Simulation summary

Al₄Co₃ in C2/m / PBEsol / average distance from the Co site to the atoms in its nearest-neighbour shell 2.427 angstrom